Calculated properties

Cd2Hg5Te7 in R3m by PET-OMat-S (machine-learned potential) → E_form -0.2 eV/atom
Ba3In2Zn in No. 123 by optB86b-vdW (remark: doubtful: it includes the strain energy of another functional's geometry) → E_form -0.4 eV/atom
MgRhCu2 in No. 119 by DFT-HSE06 (remark: doubtful: it includes the strain energy of another functional's geometry) → E_form -0.2 eV/atom
InAlO3 in No. 31 by DFT-HSE06 → E_form -2.1 eV/atom
La2Al3Ge in No. 25 by DFT-r2SCAN → E_form -0.7 eV/atom
TaGeSi in No. 15 by DFT-r2SCAN → E_form -0.3 eV/atom
CdHgZn2Se4 in No. 82 by WC (remark: doubtful: it includes the strain energy of another functional's geometry) → E_form -0.5 eV/atom
Nb7Mo in No. 123 by DFT-HSE06 → E_form 0.0 eV/atom
BeCd3Te4 in Amm2 by DFT-HSE06 → E_form -0.5 eV/atom
TaNb4VC3 in P3m1 by DFT (LDA) (remark: doubtful: it includes the strain energy of another functional's geometry) → E_form -0.5 eV/atom
B5N2As3 in Imm2 by DFT-HSE06 → E_form 0.0 eV/atom
Ca3Be2Cu2As4 in No. 164 by DFT-PBEsol → E_form -0.7 eV/atom
Cd2HgBe2S5 in No. 160 by optB86b-vdW (remark: doubtful: it includes the strain energy of another functional's geometry) → E_form -0.7 eV/atom
TaNbWRu3 in Pm by DFT-HSE06 (remark: doubtful: it includes the strain energy of another functional's geometry) → E_form -0.3 eV/atom
Ti2MoSi6 in C222 by mBEEF (remark: doubtful: it includes the strain energy of another functional's geometry) → E_form -0.4 eV/atom
BGaAl3As5 in No. 44 by DFT-r2SCAN → E_form -0.4 eV/atom
LaFClI in No. 160 by RPA@r2SCAN (remark: doubtful: it includes the strain energy of another functional's geometry) → E_form -3.0 eV/atom
Ga3AlSb3As in Cm by SCAN (remark: doubtful: it includes the strain energy of another functional's geometry) → E_form -0.2 eV/atom
WRuSiGe3 in No. 8 by rev-vdW-DF2 (remark: doubtful: it includes the strain energy of another functional's geometry) → E_form 0.0 eV/atom
WAlO4 in No. 12 by DFT-PBEsol → E_form -2.6 eV/atom
Mg4Cu3AgSb4 in No. 215 by DFT-PBEsol → E_form -0.3 eV/atom
ZrPd2In in No. 225 by DFT-HSE06 → E_form -0.9 eV/atom
LaYCu2O2Te2 in No. 99 by vdW-DF-cx (remark: doubtful: it includes the strain energy of another functional's geometry) → E_form -1.9 eV/atom
Cd2Sn3O8 in No. 12 by MACE-MPA-0 (machine-learned potential) → E_form -1.6 eV/atom